Simulation summary

| Formula | Symmetry | Functional | Remark | Result |
|---|---|---|---|---|
| GaAlP<sub>2</sub>S<sub>8</sub> | P222 | r²SCAN+rVV10 | - | elastic stiffness C11 68.5 GPa; elastic stiffness C12 -0.5 GPa; elastic stiffness C13 7.6 GPa; elastic stiffness C22 71.2 GPa; elastic stiffness C23 6.9 GPa; elastic stiffness C33 11.9 GPa |
| Mn<sub>2</sub>Ti<sub>3</sub>O<sub>8</sub> | C2/m | r²SCAN+U | - | elastic stiffness C11 226 GPa; elastic stiffness C12 78.3 GPa; elastic stiffness C13 116 GPa; elastic stiffness C22 306 GPa; elastic stiffness C23 128 GPa; elastic stiffness C33 252 GPa |
| Cu2ZnNiTe4 | I-42m | r²SCAN+rVV10 | - | elastic stiffness C11 65.9 GPa; elastic stiffness C12 56.5 GPa; elastic stiffness C13 53.8 GPa; elastic stiffness C33 63.3 GPa; elastic stiffness C44 18.9 GPa; elastic stiffness C66 15.1 GPa |
| Sc2Mn3Ir | C2/m | r2SCAN | - | elastic stiffness C11 172 GPa; elastic stiffness C12 53.4 GPa; elastic stiffness C13 56.3 GPa; elastic stiffness C22 168 GPa; elastic stiffness C23 63.5 GPa; elastic stiffness C33 236 GPa |
| 6H hexagonal perovskite Ba<sub>3</sub>Cr<sub>2</sub>MoO<sub>9</sub> | - | r²SCAN+U | - | elastic stiffness C11 254 GPa; elastic stiffness C12 81.7 GPa; elastic stiffness C13 75.9 GPa; elastic stiffness C33 283 GPa; elastic stiffness C44 78.3 GPa |
| FePd<sub>6</sub> | C2/m | r2SCAN | - | elastic stiffness C11 271 GPa; elastic stiffness C12 161 GPa; elastic stiffness C13 124 GPa; elastic stiffness C22 226 GPa; elastic stiffness C23 167 GPa; elastic stiffness C33 267 GPa |
| ZrPdCuAl | P-6m2 | r2SCAN | - | elastic stiffness C11 236 GPa; elastic stiffness C12 112 GPa; elastic stiffness C13 94.8 GPa; elastic stiffness C33 251 GPa; elastic stiffness C44 53.8 GPa |
| Sc<sub>4</sub>Ru<sub>3</sub>Ga | R-3m | r2SCAN | - | elastic stiffness C11 201 GPa; elastic stiffness C12 110 GPa; elastic stiffness C13 93.8 GPa; elastic stiffness C33 218 GPa; elastic stiffness C44 57.2 GPa; elastic stiffness C14 -10.6 GPa |
| SrHfGe<sub>2</sub>O<sub>7</sub> | C2 | r2SCAN | - | elastic stiffness C11 239 GPa; elastic stiffness C12 76.5 GPa; elastic stiffness C13 99.2 GPa; elastic stiffness C22 157 GPa; elastic stiffness C23 108 GPa; elastic stiffness C33 196 GPa |
| RbHo2Cu3S5 | Cmcm | r2SCAN | - | elastic stiffness C44 26.2 GPa; elastic stiffness C55 31.8 GPa; elastic stiffness C66 37.5 GPa |
| Hf<sub>4</sub>RhIr<sub>2</sub> | R-3m | r2SCAN | - | elastic stiffness C11 263 GPa; elastic stiffness C12 140 GPa; elastic stiffness C13 140 GPa; elastic stiffness C33 252 GPa; elastic stiffness C44 67.3 GPa; elastic stiffness C14 8.0 GPa |
| Rh<sub>2</sub>In<sub>2</sub>Ga | Immm | r2SCAN | - | elastic stiffness C11 213 GPa; elastic stiffness C12 102 GPa; elastic stiffness C13 116 GPa; elastic stiffness C22 253 GPa; elastic stiffness C23 79.1 GPa; elastic stiffness C33 170 GPa |
| CsICl6 | C2/c | r²SCAN+rVV10 | - | elastic stiffness C11 27.0 GPa; elastic stiffness C12 7.5 GPa; elastic stiffness C13 8.8 GPa; elastic stiffness C22 22.2 GPa; elastic stiffness C23 8.5 GPa; elastic stiffness C33 27.1 GPa |
| Mg<sub>14</sub>ZrAl | Amm2 | r2SCAN | - | elastic stiffness C11 90.5 GPa; elastic stiffness C12 19.6 GPa; elastic stiffness C13 25.7 GPa; elastic stiffness C22 88.4 GPa; elastic stiffness C23 31.9 GPa; elastic stiffness C33 79.4 GPa |
| Mo<sub>2</sub>OsB<sub>2</sub> | Pnnm | r2SCAN | - | elastic stiffness C11 539 GPa; elastic stiffness C12 213 GPa; elastic stiffness C13 245 GPa; elastic stiffness C22 597 GPa; elastic stiffness C23 240 GPa; elastic stiffness C33 522 GPa |
| MgPd<sub>2</sub> | C2/m | r2SCAN | - | elastic stiffness C44 59.3 GPa; elastic stiffness C55 34.8 GPa; elastic stiffness C66 71.7 GPa; elastic stiffness C15 33.2 GPa; elastic stiffness C25 -11.0 GPa; elastic stiffness C35 -18.4 GPa |
| YCrGeO<sub>5</sub> | Pbam | r²SCAN+U | - | elastic stiffness C11 251 GPa; elastic stiffness C12 118 GPa; elastic stiffness C13 134 GPa; elastic stiffness C22 384 GPa; elastic stiffness C23 111 GPa; elastic stiffness C33 330 GPa |
| C<sub>20</sub>H<sub>10</sub>La<sub>2</sub>O<sub>18</sub> | P-1 | r²SCAN+rVV10 | - | elastic stiffness C45 -10.5 GPa; elastic stiffness C46 19.4 GPa; elastic stiffness C56 -10.0 GPa |
| C<sub>6</sub>H<sub>8</sub>Ag<sub>2</sub>N<sub>4</sub>O<sub>6</sub>S | P-1 | r²SCAN+rVV10 | - | elastic stiffness C24 -0.4 GPa; elastic stiffness C25 0.2 GPa; elastic stiffness C26 10.9 GPa; elastic stiffness C34 -8.1 GPa; elastic stiffness C35 25.5 GPa; elastic stiffness C36 7.2 GPa |
| LaAuOSe | Cmme | r2SCAN | - | elastic stiffness C11 140 GPa; elastic stiffness C12 44.2 GPa; elastic stiffness C13 70.1 GPa; elastic stiffness C22 146 GPa; elastic stiffness C23 46.2 GPa; elastic stiffness C33 102 GPa |
| Y2Pd4AlGe3 | P-4m2 | r2SCAN | - | elastic stiffness C11 177 GPa; elastic stiffness C12 79.7 GPa; elastic stiffness C13 116 GPa; elastic stiffness C33 170 GPa; elastic stiffness C44 47.1 GPa; elastic stiffness C66 33.8 GPa |
| BaIn<sub>2</sub>As<sub>2</sub> | P2<sub>1</sub>/m | r²SCAN+rVV10 | - | elastic stiffness C11 68.1 GPa; elastic stiffness C12 36.8 GPa; elastic stiffness C13 24.2 GPa; elastic stiffness C22 93.0 GPa; elastic stiffness C23 13.6 GPa; elastic stiffness C33 85.8 GPa |
| Lu(SeO3)F | P21/m | r2SCAN | elastically unstable | elastic stiffness C44 19.2 GPa; elastic stiffness C55 12.8 GPa; elastic stiffness C66 6.4 GPa; elastic stiffness C15 3.1 GPa; elastic stiffness C25 -6.9 GPa; elastic stiffness C35 -26.6 GPa |
| CuMnNbS<sub>4</sub> | Imma | r2SCAN | - | elastic stiffness C11 142 GPa; elastic stiffness C12 56.9 GPa; elastic stiffness C13 48.5 GPa; elastic stiffness C22 134 GPa; elastic stiffness C23 73.3 GPa; elastic stiffness C33 103 GPa |
| KC<sub>3</sub>O<sub>5</sub>N<sub>4</sub>H | P-1 | r2SCAN | - | elastic stiffness C24 -1.8 GPa; elastic stiffness C25 -1.1 GPa; elastic stiffness C26 2.0 GPa; elastic stiffness C34 0.4 GPa; elastic stiffness C35 2.7 GPa; elastic stiffness C36 1.5 GPa |
| Ta<sub>4</sub>Mo<sub>3</sub>Fe | Pmmm | r2SCAN | - | elastic stiffness C11 389 GPa; elastic stiffness C12 140 GPa; elastic stiffness C13 144 GPa; elastic stiffness C22 353 GPa; elastic stiffness C23 187 GPa; elastic stiffness C33 357 GPa |
| Sr<sub>2</sub>In<sub>2</sub>Bi<sub>2</sub>As | C2/m | r²SCAN+rVV10 | - | elastic stiffness C46 0.2 GPa |
| V<sub>5</sub>Fe<sub>6</sub>Ni | Immm | r2SCAN | - | elastic stiffness C44 105 GPa; elastic stiffness C55 65.7 GPa; elastic stiffness C66 109 GPa |
| Y<sub>8</sub>Si<sub>3</sub>AsTe<sub>3</sub> | R-3m | r²SCAN+rVV10 | - | elastic stiffness C11 118 GPa; elastic stiffness C12 32.5 GPa; elastic stiffness C13 41.5 GPa; elastic stiffness C33 98.1 GPa; elastic stiffness C44 51.5 GPa; elastic stiffness C14 -16.7 GPa |
| Mg<sub>6</sub>Ge<sub>2</sub>Si | Immm | r2SCAN | - | elastic stiffness C11 123 GPa; elastic stiffness C12 22.1 GPa; elastic stiffness C13 24.8 GPa; elastic stiffness C22 126 GPa; elastic stiffness C23 22.1 GPa; elastic stiffness C33 123 GPa |
| YZr<sub>5</sub>O<sub>12</sub> | P1 | r2SCAN | - | elastic stiffness C24 -7.4 GPa; elastic stiffness C25 6.4 GPa; elastic stiffness C26 -16.7 GPa; elastic stiffness C34 37.9 GPa; elastic stiffness C35 8.2 GPa; elastic stiffness C36 -11.9 GPa |
| SrPd<sub>2</sub>GeAs | I4mm | r2SCAN | - | elastic stiffness C11 154 GPa; elastic stiffness C12 40.7 GPa; elastic stiffness C13 71.0 GPa; elastic stiffness C33 134 GPa; elastic stiffness C44 42.7 GPa; elastic stiffness C66 22.0 GPa |